Calculated properties

We ran r2SCAN on an a-SiO2/mostly crystalline HfO2 interface with a 75/25 Pr/Zr mixed-oxide layer (remark: a learned potential made the glass) and found that its threshold shift is -0.411 V, its added thickness is 2.804 Å and its energy per cation from its crystalline oxide is -0.261 eV.
When Fm-3m Co2MnSi(111) on R-3m YOF(0001) is calculated with r2SCAN+rVV10 (remark: this method failed a lab check: work of separation), the work of separation is 1.09 J/m².